Simulation summary

Calculations on Ca7N2Tl3 (#65) with PBE yield a density of 5.08 g/cm³, an energy above competing phases of 5 meV/atom, a cohesive energy of 3.12 eV/atom and a states at Fermi level of 0.48 per eV per atom. Calculations on LiLuO2 (#141) with PBE yield a density of 7.28 g/cm³, an energy above competing phases of 7 meV/atom and a cohesive energy of 5.92 eV/atom. With r²SCAN, we obtain for Ca2MnSbO6 (P21/c) a density of 5.00 g/cm³, an energy above competing phases of 6 meV/atom and a cohesive energy of 5.19 eV/atom. With PBE, we obtain for Fe2GaTi (#225) a density of 7.69 g/cm³, an energy above competing phases of -27 meV/atom, a cohesive energy of 4.79 eV/atom and a states at Fermi level of 0.92 per eV per atom. With LAK, we obtain for CaP2Zn2 (#164) a density of 3.95 g/cm³ and an energy above competing phases of -109 meV/atom. With r²SCAN+U, we obtain for CrFeO6Rh2 (#146) a density of 6.62 g/cm³ and an energy above competing phases of 5 meV/atom. With r²SCAN+U, we obtain for Fe11O16 (Pm) a density of 4.81 g/cm³. With r²SCAN, we obtain for Na3NiH5 (Cmcm) a density of 2.12 g/cm³, an energy above competing phases of 34 meV/atom and a cohesive energy of 2.39 eV/atom. Calculations on Ba2BrLuO3 (#129) with r²SCAN yield a density of 6.61 g/cm³, an energy above competing phases of -22 meV/atom and a cohesive energy of 5.79 eV/atom. With PBE, we obtain for AsMnRh (#189) a density of 8.72 g/cm³, an energy above competing phases of 16 meV/atom, a cohesive energy of 4.52 eV/atom and a states at Fermi level of 0.52 per eV per atom. With LDA, we obtain for LaNi2Zn2 (#139) a density of 7.96 g/cm³ and a states at Fermi level of 0.78 per eV per atom. With r²SCAN, we obtain for B2C4Lu (#65) a density of 6.00 g/cm³, an energy above competing phases of 95 meV/atom, a cohesive energy of 7.01 eV/atom and a states at Fermi level of 0.14 per eV per atom. With r²SCAN+rVV10, we obtain for EuF3Li (#221) a density of 6.54 g/cm³, an energy above competing phases of 25 meV/atom and a cohesive energy of 5.08 eV/atom. With r²SCAN, we obtain for Mg2SiO4 (Fd-3m) a density of 3.57 g/cm³, an energy above competing phases of 55 meV/atom and a cohesive energy of 5.80 eV/atom. When it is measured, the density is 3.56 g/cm³ (ringwoodite, calculated (X-ray) density, Mg end-member). With r²SCAN, we obtain for Au4Ga4U3 (#12) a density of 12.88 g/cm³, an energy above competing phases of 38 meV/atom, a cohesive energy of 4.18 eV/atom and a states at Fermi level of 0.63 per eV per atom. Calculations on MoRbS2 (#2) with r²SCAN+rVV10 yield a density of 4.99 g/cm³, an energy above competing phases of 91 meV/atom and a cohesive energy of 4.25 eV/atom. With PBE+U, we obtain for CrO6OsSr2 (#148) a density of 6.99 g/cm³. Calculations on Zr2SbSe5I (C2/m) with r²SCAN+rVV10 yield a density of 5.34 g/cm³, an energy above competing phases of 27 meV/atom and a cohesive energy of 4.44 eV/atom. With r²SCAN, we obtain for InMg (#166) a density of 4.96 g/cm³, an energy above competing phases of 21 meV/atom, a cohesive energy of 2.17 eV/atom and a states at Fermi level of 0.36 per eV per atom. Calculations on AsCoRh (#62) with PBE yield a density of 9.96 g/cm³, an energy above competing phases of 30 meV/atom, a cohesive energy of 4.86 eV/atom and a states at Fermi level of 0.88 per eV per atom. With r²SCAN, we obtain for CuF6FeK2 (#225) a density of 3.77 g/cm³ and an energy above competing phases of 53 meV/atom. With r²SCAN+D4, we obtain for HIO3 (#19) a density of 4.79 g/cm³ and an energy above competing phases of 0 meV/atom. Experiment gives HIO3 (P212121) a density of 4.63 g/cm³ (α). Calculations on Re3Ta (#223) with PBE yield a density of 19.20 g/cm³, an energy above competing phases of 303 meV/atom, a cohesive energy of 7.82 eV/atom and a states at Fermi level of 0.91 per eV per atom. In the lab, Re3Ta (I-43m) shows a density of 19.3 g/cm³ (approximate). Calculations on Ga3Hg2InTe8 (#81) with r²SCAN+rVV10 yield a density of 6.36 g/cm³, an energy above competing phases of 1 meV/atom and a cohesive energy of 2.73 eV/atom. Calculations on BaSe3Ti (#186) with r²SCAN+rVV10 yield a density of 5.42 g/cm³, an energy above competing phases of 2 meV/atom and a cohesive energy of 4.82 eV/atom. Calculations on ClSTa (#160) with rev-vdW-DF2 yield a density of 6.73 g/cm³ and an energy above competing phases of 60 meV/atom. With PBE, we obtain for Nb2Si6Zr (#21) a density of 5.36 g/cm³, an energy above competing phases of 40 meV/atom, a cohesive energy of 5.83 eV/atom and a states at Fermi level of 0.23 per eV per atom. With r²SCAN, we obtain for Cu3Ga4AlO12 (Cm) a density of 5.60 g/cm³, an energy above competing phases of 62 meV/atom and a cohesive energy of 4.67 eV/atom. With r²SCAN+U, we obtain for FrMnF3 (P63/mmc) a density of 5.55 g/cm³ and an energy above competing phases of 37 meV/atom. Calculations on Ag2Cl4Pd (#64) with PBE yield a density of 4.43 g/cm³, an energy above competing phases of 8 meV/atom and a cohesive energy of 2.56 eV/atom. With r²SCAN+rVV10, we obtain for VSI (P21/m) a density of 4.54 g/cm³, an energy above competing phases of 30 meV/atom and a cohesive energy of 4.13 eV/atom. With PBE, we obtain for AlPd5Sm (#123) a density of 9.61 g/cm³, an energy above competing phases of 81 meV/atom and a states at Fermi level of 0.29 per eV per atom.